Calculated properties

NbIrZn (space group Cmcm)
functional: DFT-PBEsol
volume: 15.5 Å³ per atom